Calculated properties

## P2S3 (P21)
r2SCAN+rVV10 results
atomic volume: 24 Å3/atom

## lanthanum palladium selenide LaPd3Se4 (No. 223)
r2SCAN, harmonic results
frequency of the lowest-lying optic mode at the Brillouin-zone centre (r²SCAN, imaginary taken as negative): 18 1/cm
frequency of the top phonon branch at Γ at the r2SCAN level, ignoring LO-TO splitting: 231 1/cm
lowest r2SCAN phonon frequency at zone-boundary points q = G/2 (negative if imaginary): 33 1/cm
largest imaginary phonon frequency (r2SCAN, given as negative, 0 if none): 0 1/cm
maximum phonon energy ħω_max (r²SCAN): 231 1/cm
mean phonon wavenumber at the r²SCAN level: 138 1/cm

## Si3As (C2/m), (001) surface
DFT (r2SCAN) results
surface energy γ: 0.7 J m-2

## VOF (No. 62), temperature: 300
Boltzmann equation in PET-OMat, on a structure that the potential relaxed and DFT didn't results
direction-averaged lattice thermal conductivity at 300 K from the phonon BTE with a machine-learning interatomic potential: 10.43 W m-1 K-1
maximum directional lattice thermal conductivity κ_lat at T = 300 K (BTE with MLIP force constants): 19.58 W m-1 K-1
smallest eigenvalue of κ_lat (ML potential, phonon BTE, T = 300 K): 5.65 W m-1 K-1
max-to-min anisotropy ratio of the phonon thermal conductivity at 300 K from BTE calculations with a machine-learned force field: 3.47
isotropic average of κl at 300 K in the absence of isotopic disorder (MLFF-based Boltzmann transport calculation): 10.43 W m-1 K-1
MLIP-BTE average phonon linewidth normalized by frequency at 300 K: 1.67 %

## NiZnAl4 intermetallic (No. 123)
DFT (r2SCAN) results
atomic volume: 16 Å3/atom

## PtSiS3 (No. 12)
r2SCAN+rVV10 results
calculated density: 5.08 g/cc
energy relative to competing phases: 36 meV/atom
E_coh per atom: 4.66 eV per atom

## YZr3Rh3PtSb4 (No. 160)
an independent-particle absorption spectrum (r2SCAN, shifted to HSE06's gap) results
calculated energy of the absorption threshold above the fundamental gap: 0.52 eV
Δn at 589 nm: 0.104
refractive index n (λ = 589 nm): 4.93

## CsBi(CO3)2 (P-1)
hybrid DFT (HSE06) results
calculated VBM–CBM gap: 5.2 eV

## hafnium nitride Hf3N4 (No. 62), temperature: 300
Boltzmann equation in PET-MAD, on a structure that the potential relaxed and DFT didn't results
κC/(κP + κC) at 300 K (phonon BTE, ML potential): 10.37 %
relative contribution of four-phonon processes to the scattering of heat-carrying modes at 300 K, from the Boltzmann transport equation with a machine-learned potential: 7.7 %
phonon mean free path at which the normalized cumulative κL reaches 0.5 (BTE with an MLFF, T = 300 K): 13.8 nm
a-axis lattice thermal conductivity at 300 K (BTE, machine-learned potential): 3.58 W m-1 K-1
κL along b at 300 K (BTE, MLIP): 8.57 W m-1 K-1
c-axis lattice thermal conductivity at 300 K from the Boltzmann transport equation with a machine-learned potential: 3.41 W m-1 K-1

## ScSbO4 (No. 13)
DFT (r2SCAN) results
formation energy: -2.6 eV per atom

## titanium tungsten oxide TiW2O6 (No. 136)
r2SCAN+U results
calculated VBM–CBM gap: 0.9 eV

## Rb4LiSn8TeI3Br8Cl8 (P1)
HSEsol results
total magnetic moment per atom: 0.0 μ_B/atom

## scandium zirconium nitride Sc6ZrN7 (No. 12)
DFT (r2SCAN) results
shear modulus of elasticity: 173 GPa
Young's modulus E: 411 GPa

## GaAl2C (P3m1)
G₀W₀@r2SCAN results
G0W0 quasiparticle lifetime of electrons 2 eV above the Fermi level: 12.7 fs
inelastic mean free path of electrons at 2 eV from one-shot GW: 14.6 nm
inelastic mean free path of electrons at 5 eV from one-shot GW: 3.1 nm
quasihole lifetime at 2 eV from one-shot GW: 7.5 fs
hot-hole inelastic mean free path λh at 2 eV from one-shot GW: 5.4 nm

## CaHfN2 (R-3m)
r2SCAN+rVV10 results
shear modulus of elasticity: 144 GPa
Young's modulus E: 344 GPa

## Ga2Al3SeI9 (No. 143)
DFT (r2SCAN) results
total magnetic moment per atom: 0.0 μ_B/atom